[AM05] Ca2Rh4InSb3 (space group C222), Bi substituting for Sb (4-fold site), 1 in 9: density of electronic states g(E) within roughly 0.4 eV on either side of the Fermi level = 0.604 states/eV per atom
[hybrid DFT (HSE06)] Sr2NiH5 (space group I4mm, no. 107), (1 0 0) slab, 7.8 Å film: density of electronic states g(E) within roughly 0.2 eV on either side of the Fermi level = 0.256 states/eV per atom
[DFT-PBEsol] Mg3Y2Au4 (space group P-3m1, no. 164), (10-10) slab, 4.1 Å film: density of electronic states g(E) within roughly 0.2 eV on either side of the Fermi level = 0.606 states/eV per atom
[B1WC] Si2CN4 (space group Pc, no. 7): calculated largest Eg near the Fermi energy = 5.679 eV, calculated energy separation between the highest filled and lowest empty states = 5.679 eV
[DD-RSH-CAM] Sc2AsPO8 (space group Amm2, no. 38): calculated Eg = 7.40 eV
[DFT-PBEsol] FeCo5Ni2 (space group I4/mmm), (100) surface, 8.7 Å film: vacuum work function = 4.79 eV
[DFT-PBEsol] SnAu2InBi (space group P3m1, no. 156): ΔEf = -0.01 eV atom⁻¹
[DFT (r2SCAN)] Pd5Ge (space group C2/m, no. 12), (1 1 0) slab, 4.4 Å film: surface energy σ = 1.44 J/m²
[DFT (r2SCAN)] Li2Mg2BiAs (space group P-4m2, no. 115), Cd_Mg, 1 in 8: energy of substitution = 0.77 eV
[hybrid DFT (HSE06)] Y3Sc7 (space group C2/m, no. 12), (1 1 0) slab, 9.0 Å film: vacuum work function = 2.91 eV
[MACE-MPA-0 (machine-learned potential)] Pt2Au3Ag2 (space group C2/m, no. 12), (1 0 0) slab, 9.5 Å film: surface energy σ = 1.08 J/m²
[hybrid DFT (HSE06)] Au7Ag2In2 (space group C2/m), (110) surface, 12.4 Å film (remark: doubtful: it includes the strain energy of another functional's geometry): surface energy σ = 0.82 J/m²
[DFT-PBEsol] TaNb3Ni8Cu4 (space group Fmm2): ΔEf = -0.21 eV atom⁻¹
[DFT (r2SCAN)] Mg3HfAu4 (space group P4/mmm, no. 123), Cd_Mg (site 1 of 2), 1 in 12: density of electronic states g(E) within roughly 0.4 eV on either side of the Fermi level = 0.436 states/eV per atom
[DFT (LDA)] Ni2Zn2Ge (space group P-3m1, no. 164): calculated Eg = 0.00 eV
[HISS] stannite Cu2ZnSnS4, Re_Cu, 1 in 8 (remark: doubtful: the moment doesn't fit the electron count, so bands are partly filled on this k-mesh): calculated largest Eg near the Fermi energy = 0.659 eV, calculated energy separation between the highest filled and lowest empty states = 0.000 eV, net μ_spin per cell = 1.25 μ_B, max. atomic spin moment ms = 0.425 μ_B
[DFT (r2SCAN)] K2YSbS4 (space group P2/m, no. 10), neutral Sb_S (next to 2 Sb and 1 Y), 32-atom cell, from the pure elements: ΔEf = 2.99 eV
[DFT-PBEsol] ZrGeO4 (space group P2_1/c, no. 14), (0 1 0) slab, 9.3 Å film: ionization potential = 7.62 eV
[TM] wurtzite AlN (space group P6_3mc, no. 186): calculated largest Eg near the Fermi energy = 4.275 eV, calculated energy separation between the highest filled and lowest empty states = 4.275 eV [experimental value: band gap = 6.2 eV (adamantine, 300 K)]
[DFT (r2SCAN)] Ca2CdAsSb (space group Cmc2_1, no. 36): ΔEf = -1.04 eV atom⁻¹
[DFT-PBEsol] BeHg3Te3S (space group R3m): theoretical density = 7.469 g cm⁻³, ⟨dNN⟩ = 2.438 angstrom, unit-cell parameter a = 8.665 angstrom, c = 10.52 angstrom, mean nearest-neighbour distance of Te = 2.486 angstrom, mean nearest-neighbour distance of S = 2.071 angstrom
[HISS] Sb2Te3, two-dimensional (2D) nanosheet: calculated largest Eg near the Fermi energy = 1.167 eV, calculated energy separation between the highest filled and lowest empty states = 1.167 eV
[hybrid DFT (HSE06)] TaPt (space group P4/nmm, no. 129), (1 1 0) slab, 9.4 Å film: vacuum work function = 4.77 eV
[BEEF-vdW] TaNb2AlB8 (space group P6/mmm, no. 191), vanadium-on-tantalum substitution, 1 in 4: energy of substitution = -0.20 eV